non-spin-polarized r2SCAN+rVV10//rev-vdW-DF2 in VASP gives the reaction SiHI* → SiH* + I* on NiSi(111) (remark: the same calculation in rev-vdW-DF2 missed its lab check; these minima needn't be the lowest) a forward Eb with the local minimum just ahead of the TS on the path as initial state of 0.288 eV and a reverse activation barrier from the local minimum immediately after the transition state of 0.918 eV.